{"formula": "benzotriazole adsorbed on hydroxylated α-Al2O3(0001), with 15.3 bridging OH per nm²", "case": "coverage 0.73 per nm², intact", "xc": "ωB97M-V//r2SCAN+rVV10", "remark": "not checked against measurements", "adsorption energy (negative if bound) [eV]": -1.04}
{"formula": "CO on amorphous SiO2 with 2.1 trimethylsiloxy (OSiMe3) and 2.1 OH groups per nm²", "case": "molecular adsorption, coverage 0.69 nm⁻²", "xc": "r2SCAN+rVV10", "remark": "not checked against measurements; one small patch, and a learned potential made the glass; the surface is metastable, as it has a lower form; at best metastable, as a reacted form is lower in r2SCAN+rVV10", "adsorption energy (negative if bound) [eV]": -0.21}
{"formula": "SiH2Cl2 adsorbed on Si(100)-(2×1), with one NH2 and one H on each dimer, and every NH2 on the same side of the row", "case": "coverage 0.85 per nm², intact", "xc": "ωB97M-V//r2SCAN+rVV10", "remark": "not checked against measurements; at best metastable, as a reacted form is lower in r2SCAN+rVV10", "adsorption energy (negative if bound) [eV]": -0.55}
{"formula": "EtNH2 adsorbed on fluorinated monoclinic HfO2(-111), with 18.3 F per nm²", "case": "coverage 0.76 per nm², intact", "xc": "r2SCAN+rVV10 in VASP", "remark": "not checked against measurements; the surface is metastable, as it has a lower form; a bond of the surface opens", "adsorption energy (negative if bound) [eV]": -1.76}